Computed values

Formula  Space group  System  Functional  Remark  Result
Ru₄Si₆Y  I4̄2m  uniaxial strain ∥ [110]: -4.5%  rSCAN  -  D(E) averaged from about 0.4 eV below to about 0.4 eV above E_F 0.341 states/eV per atom
PtCu4In  P-6m2  on the lattice of PtNi4In  DFT (r2SCAN)  -  D(E) averaged from about 0.2 eV below to about 0.2 eV above E_F 0.336 states/eV per atom
AsGa₆P₄Sb  C222  -  evGW@r2SCAN  -  theoretical electronic band gap 1.70 eV
As₄S₃Te₃  -  two-dimensional structure, biaxially strained in plane by -3%  DFT-PBEsol  doubtful  ionisation energy 5.66 eV
Pb₃S₂Sn₃Te₄  Pm  uniaxial strain ∥ [100]: -0.5%  N12  -  cell volume per atom 30.8 Å³ per atom
Mg4Zn3O7  R-3m  at 2 GPa  DFT-PBEsol  -  conduction-band effective mass 0.32 mₑ
CGaMnNb  P6̄m2  -  PET-OMat-S (machine-learned potential)  -  B_0 148 GPa
HfSn3O8  Cmmm  -0.75% biaxial strain in the (100) plane  DFT-PBEsol  -  softest optical mode frequency at q = 0 (negative if unstable) 94.79 cm^-1; ⟨ε_∞⟩ 4.479; orientationally averaged refractive index in the long-wavelength limit 2.116
CaIrSn₂  Cmcm  +1.5% shear deformation between [010] and [001]  DFT (r2SCAN)  -  mean nearest-neighbor separation 2.811 angstrom; d_min(Ir–first shell) 2.729 angstrom; longest Ir bond length in the first coordination shell 3.229 angstrom
Ca4Pd4AlCd  Pmmm  -  AM05  doubtful  D(E) averaged from about 0.2 eV below to about 0.2 eV above E_F 0.391 states/eV per atom
Ni₁₂Si₇Zr₂  P3̄  (112̄0) plane strained biaxially by -1.2%  PET-OMAD-S (machine-learned potential)  -  cell volume per atom 12.0 Å³ per atom
SeO2  Pmc21  -1% biaxial strain in the (010) plane  GAM  -  hole conductivity effective mass (directional harmonic mean) 1.886 mₑ; optical transition energy (median) 6.953 eV